AsH3 adsorbate on the clean (110) surface of tungsten, coverage 0.88 per nm², reacted: split into As (on W) and 3 × H (on W), 3 As-H bonds opened
functional: r2SCAN+rVV10
remark: this method missed its lab check; other products may be lower
reactive adsorption energy from the gas (negative if exothermic): -5.68 eV